When YAuOS (space group Cmme, orthorhombic) ((001)-plane biaxial strain: +2%, cell clamped out of plane) is calculated with HSE06, the electron effective mass is 0.72 electron masses.
When TlPdF<sub>3</sub> (space group Pm-3m, cubic) is calculated with TM, the calculated band gap is 0.0 eV.
When Y<sub>2</sub>Pt<sub>4</sub>ZnAl<sub>3</sub> (space group P-4m2, tetragonal) is calculated with r²SCAN, the density is 10.11 g/cm³, the mean distance to the nearest neighbour is 2.610 Å, the lattice constant a is 4.090 Å, the lattice constant c is 10.84 Å and the mean distance from the Al site to its first shell of neighbours is 2.591 Å.
We ran r²SCAN on HfZrSi2O8 (space group Pm) and found that its mean distance from the Si site to its 5 nearest neighbours is 1.732 Å.